Simulation summary

compound, symmetry, system, theory, result
gallium(III) nitride, -, "(110)-oriented film, thickness of about 8 Å, with substitution of the outermost Ga by Al", vdW-DF3-opt1, electronic DOS in a window of about ±0.2 eV centered on the Fermi energy 0.059 states/eV per atom
AlB2-type zirconium boride(10-11) surface, P6/mmm, thickness t = 10.8 Å, optB88-vdW, electronic DOS in a window of about ±0.2 eV centered on the Fermi energy 0.277 states/eV per atom
Mg₂RuGa(10-10) surface, P6₃/mmc, thickness t = 3.7 Å, hybrid DFT (HSE06), electronic DOS in a window of about ±0.2 eV centered on the Fermi energy 0.283 states/eV per atom
Au₃Cu₂, C2/m, -, HSE03+SOC, electronic DOS in a window of about ±0.2 eV centered on the Fermi energy 0.241 states/eV per atom
YPt2GaSi, P4/nmm, "(100) surface, 6.2 Å film", BEEF-vdW, electronic DOS in a window of about ±0.2 eV centered on the Fermi energy 0.669 states/eV per atom
VRuIrGa, F-43m, -, DFT (r2SCAN), electronic DOS in a window of about ±0.2 eV centered on the Fermi energy 0.688 states/eV per atom; average electron speed at the Fermi level 1.760 10⁵ m/s; spin polarisation in the vicinity of the Fermi level 96.79 %; largest single-site spin moment (m_max) 1.080 Bohr magnetons
FeCo₄Pt, -, "(10-10)-oriented film, thickness of about 10 Å, with substitution of the outermost Co by Mn", hybrid DFT (HSE06), electronic DOS in a window of about ±0.2 eV centered on the Fermi energy 0.346 states/eV per atom; spin polarisation in the vicinity of the Fermi level -43.46 %; largest single-site spin moment (m_max) 4.068 Bohr magnetons
Sr₂IrGa₂(010) surface, C2/m, thickness t = 8.7 Å, DFT (r2SCAN), electronic DOS in a window of about ±0.2 eV centered on the Fermi energy 0.703 states/eV per atom
Pt₄Pd₃Sb(100) surface, I4/mmm, thickness t = 6.0 Å, DFT (r2SCAN), electronic DOS in a window of about ±0.2 eV centered on the Fermi energy 1.015 states/eV per atom
La₆Co₂Pd, -, "(11-20)-oriented film, approximately 14 Å in thickness, {10-10}-oriented in the parent hexagonal frame, yttrium in place of the outermost lanthanum", hybrid DFT (HSE06), electronic DOS in a window of about ±0.2 eV centered on the Fermi energy 0.851 states/eV per atom
ordered LaP₀.₈As₀.₂(001) surface, Immm, thickness t = 10.6 Å, hybrid DFT (HSE06), electronic DOS in a window of about ±0.2 eV centered on the Fermi energy 0.171 states/eV per atom
AgZnTe₂, I-42d, -, hybrid DFT (HSE06), electronic DOS in a window of about ±0.2 eV centered on the Fermi energy 0.573 states/eV per atom
Fe2Pd8Al, C2/m, "(001) surface, 5.8 Å film", DFT (r2SCAN), electronic DOS in a window of about ±0.2 eV centered on the Fermi energy 0.624 states/eV per atom; spin polarisation in the vicinity of the Fermi level -43.07 %; largest single-site spin moment (m_max) 3.617 Bohr magnetons
TiMo₃(010) surface, Cmmm, thickness t = 11.2 Å, WC+SOC, electronic DOS in a window of about ±0.2 eV centered on the Fermi energy 1.065 states/eV per atom
BaCd, -, "(110)-oriented film, thickness of about 9 Å, with substitution of the outermost Ba by Y", optPBE-vdW, electronic DOS in a window of about ±0.2 eV centered on the Fermi energy 1.172 states/eV per atom
WPtCu(100) surface, P4/nmm, thickness t = 4.1 Å, DFT (LDA), electronic DOS in a window of about ±0.2 eV centered on the Fermi energy 0.833 states/eV per atom